an O vacancy with added S near the interface of amorphous ZrO2 on amorphous Al2O3, 0.1 Å into the amorphous Al2O3 from interface 1 | HSE06 hybrid DFT (remark: one site in one model; the passivant doesn't stay bonded at the defect; includes a wider rearrangement of the stack; an unsure charge correction; this method missed its lab check) | (+6/+2) charge transition level above the a-ZrO2 VBM 2.07 eV